Calculations on an Al atom occupying an In lattice site in TiAl3-type Pd3In [No. 139] (1 out of 8) with r2SCAN+SOC yield an electronic DOS in a window of about ±0.4 eV centered on the Fermi energy of 0.485 states/eV per atom.
With DFT (PBEsol), we obtain for Ag7Cu2(100) surface [No. 2] (thickness t = 9.6 Å) (remark: doubtful: a label or description may not fit the structure that was computed) an electronic DOS in a window of about ±0.2 eV centered on the Fermi energy of 0.348 states/eV per atom.